First-principles data

## surface step CH2C(O)CHCO* + O* → CHC(O)CHCO* + OH* on the (100) face of rhodium
RPBE//rev-vdW-DF2 results
Ea relative to separately adsorbed reactants: 1.31 eV

## step HI* + O* → OH* + I* on Mo(110) with a preadsorbed O coverage of 10.7 nm⁻², lateral cell area: 1.12 nm²
r2SCAN+rVV10//rev-vdW-DF2 results
remark: the same calculation in rev-vdW-DF2 missed its lab check on clean surfaces' barriers; the layer has a lower arrangement that the search missed
Ea relative to separately adsorbed reactants: 0.71 eV
Ea,rev (from separately adsorbed products): 2.09 eV
TS energy shift, covered minus clean surface, gas-referenced: 1.19 eV